Simulation summary

## tetragonal Si3CGe2 in I-4m2, -2.4% uniaxial deformation along [110]
GFN1-xTB (tight binding) results
N(E) within ~0.2 eV of E_F: 0.067 states/eV per atom
energy relative to the unstrained structure: 3.480 meV atom⁻¹
uniaxial stress (+ tensile, − compressive): -2.383 GPa

## Ti2Pt2NiCuAl2 in P-4m2
r²SCAN results
N(E) within ~0.2 eV of E_F: 0.599 states/eV per atom
elastic stiffness c11: 262.9 GPa
elastic stiffness c12: 117.0 GPa
elastic stiffness c13: 177.4 GPa
elastic stiffness c33: 201.4 GPa
elastic stiffness c44: -3.03 GPa